- amorphous InGaZnO_x (In/Ga/Zn molar ratio 1/1/2), O atom (bonded to 3 In and 1 Zn at 2.09 to 2.15 Å), quenched, defect-free, sample ID 8: r2SCAN (remark: such values missed their lab check; a learned potential made the glass) ¹⁷O quadrupolar coupling constant C_Q 2.73 MHz, EFG asymmetry parameter η 0.15
- a-Ga-Zn-O (cation ratio Ga:Zn = 5:1), O atom (bonded to 2 Ga and 1 Zn; 3.22 Å from the defect) at interstitial H (charge +1; as a hydroxyl; nearest metals Ga at 2.3 Å, Ga at 2.8 Å, Ga at 2.9 Å, Zn at 2.9 Å and Ga at 3.1 Å): LAK on r2SCAN geometries (remark: such values missed their lab check; a learned potential made the glass) ¹⁷O quadrupolar coupling constant C_Q 5.71 MHz
- a-Ga-Zn-O (cation ratio Ga:Zn = 2:1), O atom (bonded to 3 Ga; 3.51 Å from the defect) at an O vacancy (charge 0; the missing O was bonded to 3 Ga; nearest metals Ga at 1.4 Å, Ga at 2.2 Å, Ga at 2.8 Å, Zn at 3.3 Å and Ga at 3.3 Å): HSE06 on r2SCAN geometries (remark: such values missed their lab check; a learned potential made the glass) ¹⁷O quadrupolar coupling constant C_Q 6.27 MHz
- a-Ga-Zn-O (cation ratio Ga:Zn = 1:5), O atom (bonded to 1 Ga and 2 Zn; 2.85 Å from the defect) at an O vacancy holding two H (charge 0; as two H on metals; the missing O was bonded to 1 Ga and 3 Zn; nearest metals Ga at 1.6 Å, Zn at 2.1 Å, Zn at 2.2 Å, Zn at 3.0 Å and Zn at 3.5 Å): LAK on r2SCAN geometries (remark: such values missed their lab check; a learned potential made the glass; includes a lasting rearrangement of the glass) ¹⁷O quadrupolar coupling constant C_Q 4.50 MHz
- amorphous In-Ga-Zn oxide (In:Ga:Zn = 3:2:1), O atom (bonded to 3 In; 3.52 Å from the defect) at interstitial H (charge -1; as H on metal; nearest metals In at 1.8 Å, Zn at 2.1 Å, Ga at 2.7 Å, Zn at 3.1 Å and Ga at 3.5 Å): HSE06 on r2SCAN geometries (remark: such values missed their lab check; a learned potential made the glass; usually not the lowest form at this charge) ¹⁷O quadrupolar coupling constant C_Q 6.50 MHz
- a-In-Zn-O (cation ratio In:Zn = 2:1), O atom (bonded to 2 In and 2 Zn; 2.52 Å from the defect) at interstitial H (charge -1; as H on metal; nearest metals In at 1.8 Å, In at 2.1 Å, In at 2.4 Å, Zn at 3.0 Å and Zn at 3.1 Å): r2SCAN (remark: such values missed their lab check; a learned potential made the glass; usually not the lowest form at this charge) ¹⁷O quadrupolar coupling constant C_Q 3.60 MHz, EFG asymmetry parameter η 0.30
- a-In-Zn-O (cation ratio In:Zn = 1:5), O atom (bonded to 4 Zn at 1.91 to 1.98 Å), quenched, defect-free, sample ID 3: r2SCAN (remark: such values missed their lab check; a learned potential made the glass) ¹⁷O quadrupolar coupling constant C_Q 1.63 MHz, EFG asymmetry parameter η 0.32
- a-In-Zn-O (cation ratio In:Zn = 1:2), O atom (bonded to 2 In and 2 Zn; 3.09 Å from the defect) at an O vacancy (charge 0; the missing O was bonded to 1 In and 3 Zn; nearest metals Zn at 1.5 Å, Zn at 1.7 Å, Zn at 1.8 Å, In at 2.8 Å and In at 2.9 Å): r2SCAN (remark: such values missed their lab check; a learned potential made the glass) ¹⁷O quadrupolar coupling constant C_Q -3.97 MHz, EFG asymmetry parameter η 0.16
- amorphous InGaZnO_x (In/Ga/Zn molar ratio 1/4/1), O atom (bonded to 2 Ga and 1 Zn; 2.95 Å from the defect) at an O vacancy holding one H (charge +1; as H on metal; the missing O was bonded to 1 In, 1 Ga and 2 Zn; nearest metals Zn at 1.9 Å, Zn at 1.9 Å, In at 2.2 Å, Ga at 2.5 Å and Ga at 3.6 Å): r2SCAN (remark: such values missed their lab check; a learned potential made the glass) ¹⁷O quadrupolar coupling constant C_Q 3.79 MHz, EFG asymmetry parameter η 0.74
- amorphous InGaZnO_x (In/Ga/Zn molar ratio 2/3/1), O atom (bonded to 3 In and 1 Zn; 2.71 Å from the defect) at an O vacancy with one H 3.4 Å away (charge -1; as H on metal; the missing O was bonded to 2 In, 1 Ga and 1 Zn; the metals nearest to the vacant site are In at 1.5 Å, In at 1.8 Å, In at 2.6 Å, In at 2.8 Å and Ga at 3.4 Å): LAK on r2SCAN geometries (remark: such values missed their lab check; a learned potential made the glass; metals trap two of the electrons, and in HSE06 such forms are almost never as stable as charge +1) ¹⁷O quadrupolar coupling constant C_Q -2.25 MHz
- a-In-Zn-O (cation ratio In:Zn = 1:3), O atom (bonded to 1 In and 3 Zn; 3.11 Å from the defect) at interstitial H (charge -1; as a hydroxyl; nearest metals Zn at 2.5 Å, Zn at 2.6 Å, Zn at 2.7 Å, Zn at 2.7 Å and Zn at 2.8 Å): r2SCAN (remark: such values missed their lab check; a learned potential made the glass; it may ionize in a larger cell; metals trap two of the electrons, and in HSE06 such forms are almost never as stable as charge +1; includes a lasting rearrangement of the glass) ¹⁷O quadrupolar coupling constant C_Q 1.98 MHz, EFG asymmetry parameter η 0.86
- a-In2O3, O atom (bonded to 3 In; 2.80 Å from the defect) at an O vacancy holding two H (charge +2; as one H on metal and a hydroxyl; the missing O was bonded to 3 In; nearest metals In at 2.2 Å, In at 2.3 Å, In at 2.4 Å, In at 3.2 Å and In at 3.2 Å): HSE06 on r2SCAN geometries (remark: such values missed their lab check; a learned potential made the glass) ¹⁷O quadrupolar coupling constant C_Q 6.31 MHz
- amorphous InGaZnO4 of low density (4.75 g/cm³), O atom (bonded to 1 In, 2 Ga and 1 Zn; 2.88 Å from the defect) at an O vacancy with one H 4.1 Å away (charge +1; as H on metal; the missing O was bonded to 2 Ga and 1 Zn; the metals nearest to the vacant site are Zn at 2.0 Å, Ga at 2.5 Å, Ga at 3.3 Å, In at 3.6 Å and In at 3.7 Å): r2SCAN (remark: such values missed their lab check; a learned potential made the glass; includes a lasting rearrangement of the glass) ¹⁷O quadrupolar coupling constant C_Q 1.15 MHz, EFG asymmetry parameter η 0.16
- amorphous InGaZnO_x (In/Ga/Zn molar ratio 5/1/6), O atom (bonded to 2 In and 2 Zn; to 1 In and 2 Zn without the defect; 2.57 Å from the defect) at interstitial H (charge -1; as H on metal; nearest metals Zn at 1.7 Å, In at 1.9 Å, Zn at 2.2 Å, Zn at 3.3 Å and In at 3.5 Å): LAK on r2SCAN geometries (remark: such values missed their lab check; a learned potential made the glass; usually not the lowest form at this charge) ¹⁷O quadrupolar coupling constant C_Q 2.66 MHz
- a-In-Ga-O (cation ratio In:Ga = 2:1), O atom (bonded to 2 In and 1 Ga; 3.19 Å from the defect) at an O vacancy with one H 2.6 Å away (charge -1; as H on metal; the missing O was bonded to 2 In and 1 Ga; the metals nearest to the vacant site are In at 1.4 Å, In at 1.9 Å, Ga at 2.2 Å, In at 3.4 Å and In at 3.4 Å): HSE06 on r2SCAN geometries (remark: such values missed their lab check; a learned potential made the glass; metals trap two of the electrons, and in HSE06 such forms are almost never as stable as charge +1) ¹⁷O quadrupolar coupling constant C_Q 4.11 MHz
- amorphous InGaZnO_x (In/Ga/Zn molar ratio 1/2/1), O atom (neighbours Ga at 1.88 Å (which has 4 O), Ga at 1.99 Å (4 O), Zn at 2.11 Å (4 O), Ga at 2.12 Å (4 O); 3.59 Å from the defect) at interstitial H (charge -1; as H on metal; nearest metals Ga at 1.6 Å, In at 2.1 Å, Zn at 2.9 Å, Zn at 3.4 Å and Zn at 3.4 Å): LAK on r2SCAN geometries (remark: such values missed their lab check; a learned potential made the glass; usually not the lowest form at this charge; includes a lasting rearrangement of the glass) ¹⁷O quadrupolar coupling constant C_Q 2.47 MHz, EFG asymmetry parameter η 0.62
- a-In-Ga-O (cation ratio In:Ga = 1:2), O atom (bonded to 1 In and 2 Ga; 2.81 Å from the defect) at an O vacancy holding one H (charge -1; as H on metal; the missing O was bonded to 3 Ga; nearest metals Ga at 1.9 Å, Ga at 2.1 Å, Ga at 2.4 Å, Ga at 2.7 Å and Ga at 3.4 Å): LAK on r2SCAN geometries (remark: such values missed their lab check; a learned potential made the glass; it may ionize in a larger cell; metals trap two of the electrons, and in HSE06 such forms are almost never as stable as charge +1) ¹⁷O quadrupolar coupling constant C_Q 5.02 MHz
- amorphous In-Ga-Zn oxide (In:Ga:Zn = 1:3:2), O atom (bonded to 2 Ga and 1 Zn at 1.85 to 2.04 Å), defect-free, quenched sample 6: HSE06 on r2SCAN geometries (remark: such values missed their lab check; a learned potential made the glass) ¹⁷O quadrupolar coupling constant C_Q 5.87 MHz
- amorphous InGaZnO_x (In/Ga/Zn molar ratio 5/1/3), O atom (bonded to 2 In and 2 Zn at 1.99 to 2.28 Å), quenched, defect-free, sample ID 5: HSE06 on r2SCAN geometries (remark: such values missed their lab check; a learned potential made the glass) ¹⁷O quadrupolar coupling constant C_Q -1.63 MHz
- amorphous InGaZnO_x (In/Ga/Zn molar ratio 2/1/1), O atom (bonded to 3 In and 1 Zn; 3.30 Å from the defect) at an O vacancy with one H 2.3 Å away (charge -1; as H on metal; the missing O was bonded to 1 In and 2 Ga; the metals nearest to the vacant site are Ga at 1.7 Å, In at 1.7 Å, Ga at 2.2 Å, Zn at 3.2 Å and In at 3.2 Å): r2SCAN (remark: such values missed their lab check; a learned potential made the glass; it may ionize in a larger cell; metals trap two of the electrons, and in HSE06 such forms are almost never as stable as charge +1) ¹⁷O quadrupolar coupling constant C_Q -2.97 MHz, EFG asymmetry parameter η 0.48
- amorphous Ga-Zn oxide (Ga:Zn = 1:1), O atom (bonded to 2 Ga and 1 Zn; 3.41 Å from the defect) at an O vacancy holding two H (charge 0; as two H on metals; the missing O was bonded to 2 Ga and 1 Zn; nearest metals Ga at 1.8 Å, Zn at 2.0 Å, Zn at 3.0 Å, Zn at 3.1 Å and Ga at 3.2 Å): r2SCAN (remark: such values missed their lab check; a learned potential made the glass; includes a lasting rearrangement of the glass) ¹⁷O quadrupolar coupling constant C_Q 3.99 MHz, EFG asymmetry parameter η 0.79
- amorphous In-Ga-Zn oxide (In:Ga:Zn = 10:1:1), O atom (bonded to 2 In and 1 Zn; 3.60 Å from the defect) at an O vacancy holding one H (charge +1; as H on metal; the missing O was bonded to 2 In and 1 Ga; nearest metals In at 1.8 Å, In at 2.2 Å, Ga at 2.8 Å, In at 3.2 Å and In at 3.6 Å): r2SCAN (remark: such values missed their lab check; a learned potential made the glass) ¹⁷O quadrupolar coupling constant C_Q 4.25 MHz, EFG asymmetry parameter η 0.14
- a-Ga2O3, O atom (neighbours Ga at 1.83 Å (which has 4 O), Ga at 1.87 Å (4 O), Ga at 1.91 Å (5 O); 3.2 Å from the defect) at an O vacancy (charge +2; the missing O was bonded to 3 Ga; nearest metals Ga at 1.8 Å, Ga at 2.1 Å, Ga at 2.4 Å, Ga at 2.8 Å and Ga at 3.3 Å): r2SCAN (remark: such values missed their lab check; a learned potential made the glass; the structure isn't a minimum in HSE06; includes a lasting rearrangement of the glass; the sign means little, as η is near 1) ¹⁷O quadrupolar coupling constant C_Q 3.96 MHz, EFG asymmetry parameter η 0.90
- amorphous InGaZnO_x (In/Ga/Zn molar ratio 4/2/3), O atom (bonded to 2 In, 1 Ga and 1 Zn; 3.57 Å from the defect) at an O vacancy (charge +2; the missing O was bonded to 1 In, 1 Ga and 1 Zn; nearest metals In at 2.3 Å, Zn at 2.7 Å, Zn at 2.7 Å, Ga at 3.2 Å and Ga at 3.4 Å): r2SCAN (remark: such values missed their lab check; a learned potential made the glass; includes a lasting rearrangement of the glass) ¹⁷O quadrupolar coupling constant C_Q 3.24 MHz, EFG asymmetry parameter η 0.73